DFT results

Calculations on C4H4Mo2N2O6 (space group Pbca) with r²SCAN+rVV10 yield a net moment of 0.00 μB per atom.

Calculations on LaTiO₂N (lanthanum titanium oxynitride) (space group P2₁) with DFT (r2SCAN) yield an electron mass (along a) of 0.65 m_e and an electron mass (along b) of 0.67 m_e.